| crystal | symmetry | system | expt. | theory | result |
|---|---|---|---|---|---|
| PbMnTaO5 | Pbam, no. 55 | - | - | DFT-r2SCAN | density 8.15 g cm⁻³; energy above the convex hull of competing phases 73 meV per atom; cohesive energy of the solid 5.84 eV atom⁻¹ |
| Hf4C3Cl2 | P-3m1, no. 164 | - | - | r2SCAN+D4 | density 9.78 g cm⁻³; energy above the convex hull of competing phases 0 meV per atom; DOS at E_F 0.14 per eV per atom |
| AgCu4Ta3O12 | P-1, no. 2 | - | - | r2SCAN+U | density 8.40 g cm⁻³; energy above the convex hull of competing phases 51 meV per atom |
| Si3O6I | C2/m | - | - | DFT-r2SCAN | density 2.56 g cm⁻³; energy above the convex hull of competing phases 42 meV per atom; cohesive energy of the solid 5.91 eV atom⁻¹ |
| Zr4N3 | I4/mmm, no. 139 | - | - | DFT-r2SCAN | density 6.97 g cm⁻³; energy above the convex hull of competing phases 30 meV per atom; cohesive energy of the solid 6.98 eV atom⁻¹; DOS at E_F 0.48 per eV per atom |
| NaF3 | P-3, no. 147 | - | - | DFT-r2SCAN | density 2.68 g cm⁻³; cohesive energy of the solid 2.41 eV atom⁻¹ |
| t-zirconium(IV) oxide | - | - | density 6.1 g/cm³ (tetragonal); ZrO2 (monoclinic, P21/c): cohesive energy 7.562 eV per atom (0 K) | DFT-r2SCAN | density 6.03 g cm⁻³; energy above the convex hull of competing phases 27 meV per atom; cohesive energy of the solid 7.51 eV atom⁻¹ |
| TmBO3 (thulium orthoborate) | R-3c, no. 167 | - | - | DFT-HSE06 | density 6.66 g cm⁻³; energy above the convex hull of competing phases 33 meV per atom |
| TiNi3 | P6_3/mmc, no. 194 | - | - | DFT-r2SCAN | density 8.16 g cm⁻³; energy above the convex hull of competing phases 15 meV per atom; cohesive energy of the solid 5.11 eV atom⁻¹; DOS at E_F 0.28 per eV per atom |
| CdInPS | Pmm2, no. 25 | - | - | DFT-r2SCAN | density 4.69 g cm⁻³; energy above the convex hull of competing phases 60 meV per atom; cohesive energy of the solid 2.99 eV atom⁻¹ |
| CaMgPd2Cu4Au2Bi2 | Cm, no. 8 | - | - | DFT-r2SCAN | density 10.51 g cm⁻³; energy above the convex hull of competing phases 140 meV per atom; cohesive energy of the solid 3.50 eV atom⁻¹; DOS at E_F 0.243 per eV per atom |
| NaAg3Si2O6 | Pca21 | - | - | r2SCAN+rVV10 | density 5.19 g cm⁻³; energy above the convex hull of competing phases 43 meV per atom; cohesive energy of the solid 4.93 eV atom⁻¹ |
| BaZnBr4 | Pnna, no. 52 | - | - | DFT-r2SCAN | density 4.31 g cm⁻³; energy above the convex hull of competing phases -4 meV per atom; cohesive energy of the solid 3.27 eV atom⁻¹ |
| Hf3TiNi2Pd2Ge4 | Cmm2 | - | - | DFT-r2SCAN | density 9.64 g cm⁻³; energy above the convex hull of competing phases 66 meV per atom; cohesive energy of the solid 5.48 eV atom⁻¹ |
| Tl2LaSbS4 | P1, no. 1 | NM calculation | - | r2SCAN+rVV10 | density 6.33 g cm⁻³; cohesive energy of the solid 4.01 eV atom⁻¹ |
| Zn4Zr3TiN8 | P3m1 | - | - | DFT-PBEsol | density 6.17 g cm⁻³; energy above the convex hull of competing phases 22 meV per atom |
| Cs4Dy3BiSe2S6 | R-3m | - | - | DFT-r2SCAN | density 5.39 g cm⁻³; energy above the convex hull of competing phases 37 meV per atom |
| Rb2PbO3 | C2/m, no. 12 | - | Rb2PbO3 (Pnma): density 5.69 g/cm³ (directly measured, not X-ray density) | DFT-r2SCAN | density 6.53 g cm⁻³; energy above the convex hull of competing phases 51 meV per atom; cohesive energy of the solid 3.42 eV atom⁻¹ |
| ThOsSb3 | Pbcm | - | - | revTPSS | density 10.63 g cm⁻³; DOS at E_F 0.48 per eV per atom |
| MgCd2Sb2 | P-3m1, no. 164 | - | - | DFT-r2SCAN | density 6.11 g cm⁻³; energy above the convex hull of competing phases 29 meV per atom; cohesive energy of the solid 1.99 eV atom⁻¹; DOS at E_F 0.14 per eV per atom |
| YGaAl | P63/mmc | - | - | DFT-r2SCAN | density 4.97 g cm⁻³; energy above the convex hull of competing phases 15 meV per atom; cohesive energy of the solid 4.18 eV atom⁻¹; DOS at E_F 0.28 per eV per atom |
| aragonite calcium carbonate | - | - | density 2.95 g/cm³ (aragonite, specific gravity); CaCO3 (R-3c): cohesive energy 2849.3 kJ/mol, or 5.9062 eV per atom (298 K, standard enthalpy of atomisation) | DFT-r2SCAN | density 2.97 g cm⁻³; energy above the convex hull of competing phases -223 meV per atom; cohesive energy of the solid 6.08 eV atom⁻¹ |
| LaNbO4 (lanthanum orthoniobate) | P2/c, no. 13 | - | LaNbO4 (monoclinic, C2/c): density 5.906 g/cm³ (powder, X-ray density, XRD unit cell) | DFT-r2SCAN | density 5.94 g cm⁻³; energy above the convex hull of competing phases 7 meV per atom; cohesive energy of the solid 7.04 eV atom⁻¹ |
| cubic perovskite YRh3B | - | - | - | r2SCAN+rVV10 | density 9.40 g cm⁻³; energy above the convex hull of competing phases -49 meV per atom; cohesive energy of the solid 6.44 eV atom⁻¹; DOS at E_F 0.61 per eV per atom |
| ordered In0.2Al0.8N | I-4m2, no. 119 | - | - | DFT-r2SCAN | density 4.29 g cm⁻³; energy above the convex hull of competing phases 65 meV per atom; cohesive energy of the solid 5.33 eV atom⁻¹ |
| OsGe2 (osmium digermanide) | C2/m, no. 12 | - | density 11.9 g/cm³ (monoclinic, X-ray density) | DFT-r2SCAN | density 11.83 g cm⁻³; energy above the convex hull of competing phases -11 meV per atom; cohesive energy of the solid 5.35 eV atom⁻¹; DOS at E_F 0.09 per eV per atom |
| NiTa2O6 (nickel tantalate) | Pbcn, no. 60 | - | - | r2SCAN+U | density 8.54 g cm⁻³; energy above the convex hull of competing phases 9 meV per atom |
| Co21Ge2B6 | Fm-3m, no. 225 | - | - | DFT-r2SCAN | density 8.59 g cm⁻³; energy above the convex hull of competing phases 27 meV per atom; cohesive energy of the solid 5.08 eV atom⁻¹; DOS at E_F 0.78 per eV per atom |
| MnTa2Si4N9 | P3m1, no. 156 | - | - | DFT-r2SCAN | density 6.44 g cm⁻³; energy above the convex hull of competing phases 127 meV per atom; cohesive energy of the solid 6.16 eV atom⁻¹; DOS at E_F 0.14 per eV per atom |
| MnCrNbO6 | P4_2nm, no. 102 | - | - | DFT-r2SCAN | density 5.31 g cm⁻³; energy above the convex hull of competing phases 12 meV per atom; cohesive energy of the solid 5.82 eV atom⁻¹ |
| Cs3AlCH2Te2 | Pbca, no. 61 | - | - | DFT-r2SCAN | density 3.95 g cm⁻³; energy above the convex hull of competing phases 49 meV per atom; cohesive energy of the solid 3.27 eV atom⁻¹ |
| LiGe3N4 | Aea2, no. 41 | - | - | r2SCAN+rVV10 | density 4.97 g cm⁻³; energy above the convex hull of competing phases 34 meV per atom; cohesive energy of the solid 4.52 eV atom⁻¹ |